Simulation summary

DFT (r2SCAN) gives Mo₃Si₄ (I4/mmm, no. 139) (remark: +0.88 eV on another face) an adsorption energy of H less that of S by r2SCAN of 1.88 eV.